Calculated properties

compound & space group & case & functional & result & expt. \\
\hline
Cs$_2$CuNiO$_4$ & No. 84 & - & r2SCAN+U & energy of formation -1.00 eV per atom & - \\
molybdenum pentoxide & No. 70 & - & r2SCAN+U & energy of formation -1.85 eV per atom & - \\
CuKMn$_2$O$_6$ & No. 63 & - & r2SCAN+U & density 3.73 g/cm³; energy above competing phases -50 meV/atom & - \\
B$_2$K$_2$O$_6$Zr & No. 166 & - & r2SCAN+rVV10 & bulk modulus 85 GPa & - \\
CsCl-type LiPd & - & - & DFT-PBE & density 7.02 g/cm³; energy above competing phases 21 meV/atom; cohesive energy 3.08 eV/atom; states at Fermi level 0.34 per eV per atom & - \\
BMnO$_3$ & No. 148 & double counting: following, kelvin: 600 & PBEsol+DMFT at 600 K, paramagnetic & paramagnet's largest lasting local moment along one axis by DMFT 4.8 μB; largest instantaneous local moment along one axis by DMFT 4.84 μB & - \\
cobalt phosphosulfide & No. 14 & spin-paired calculation & DFT-r2SCAN & theoretical band gap 0.57 eV & CoPS (pyrite-type derivative, tetragonal): band gap 0.4 eV (298 K) \\
BaMn$_2$O$_6$Sb & No. 1 & - & DFT-HSE06 & theoretical band gap 1.97 eV & - \\
strontium tantalum oxynitride & No. 46 & - & DFT-HSE06 & theoretical band gap 1.86 eV & SrTaO2N (I4/mcm): optical gap 2.1 eV (powder, diffuse reflectance onset) \\
KMnS2 & I-4m2 & - & DFT-r2SCAN & largest atomic moment 3.71 μB; magnetisation 0.50 T; size of the spin polarisation at Fermi level 100 %; lead of parallel spins over the best other order 30 meV per magnetic atom & - \\
YPb & Pnma & - & DFT-r2SCAN & density 8.48 g/cm³; energy above competing phases 46 meV/atom; cohesive energy 4.12 eV/atom; states at Fermi level 0.50 per eV per atom & - \\
Be$_2$IrV$_5$ & No. 115 & spin-paired calculation & DFT-r2SCAN & volume 12.1 Å³ per atom & - \\
LuHfTaO6 & C2/c & - & DFT-r2SCAN & density 10.02 g/cm³; energy above competing phases 35 meV/atom; cohesive energy 7.55 eV/atom & - \\
MnO$_6$SnSr$_2$ & No. 87 & - & DFT-r2SCAN & energy of formation -2.52 eV per atom & - \\
Ca$_8$N$_5$ & No. 216 & - & DFT-r2SCAN & energy of formation -0.90 eV per atom & - \\
CaCdF$_4$ & No. 123 & - & DFT-r2SCAN & volume 13.2 Å³ per atom & - \\